Co2Fe3Ni2 in Imm2, no. 44 by GGA-PBEsol => magnetic moment 1.73 μB/atom
Ni2YB2 in Fddd, no. 70 by DFT-LDA => volume 11.7 Å³/atom